Calculated properties

Zr4PtZn (C2/m), (100) surface, 5.4 Å film; DFT-LDA (remark: doubtful: the cell's symmetry or starting geometry may have kept it from a lower structure); work function φ: 3.89 eV
FeB-type ZrSi, (010) surface plane, 3.8 Å film; rVV10; work function φ: 3.99 eV
Sc4COCl4, neutral Sc vacancy (next to 1 C, 3 Cl and 2 O) in a sheet, 20-atom cell; GGA-PBEsol (remark: doubtful); work function φ: 5.13 eV
Ti2Ga, (10-10) film, about 8 Å thick, with Sn for the outermost Ga; GGA-PBEsol; work function φ: 4.33 eV
ordered MoAs0.5P0.5 (Pmn21), (100) surface plane, 6.6 Å film; GGA-PBE; work function φ: 4.40 eV
PtCdPb, (110) film, about 9 Å thick, with Li for the outermost Cd; GGA-PBEsol; work function φ: 4.15 eV
MoSe2, vanadium-on-Mo substitution in a sheet, 8.33% V; GGA-PBEsol; work function φ: 5.41 eV
rocksalt LaSe, (110) surface plane, 8.5 Å film; GGA-PBEsol; work function φ: 2.52 eV
ordered Mg0.25Cd0.25Zn0.5O (Amm2), (010) surface plane, 3.9 Å film; DFT-LDA; work function φ: 5.85 eV
ordered Hf0.5Zr0.5Si (Pmc21), (010) surface plane, 5.2 Å film; r²SCAN; work function φ: 4.00 eV
NbRu2Ti (Fm-3m), (110) surface plane, 4.4 Å film; r²SCAN; work function φ: 4.33 eV
ScVNO (R3m), (11-20) surface plane, 6.0 Å film; GGA-PBE (remark: doubtful); work function φ: 2.14 eV